First-principles data

crystal	case	method	remark	minimum bond distance r_min(Si–N) [Å]	length of the longest silicon–nitrogen bond [Å]	Si(surface)-N(adsorbate) bond distance [Å]
pristine (0001) facet of β-phase Si3N4	surface Si atom (bonded to 3 N, and to N of the adsorbate; 0.3 Å below the adsorbate-free surface's top heavy atom) beside intact adsorbed aniline, areal coverage of 0.67 per square nanometer	r²SCAN+rVV10	the surface is metastable, as it has a lower form	1.61	1.77	1.88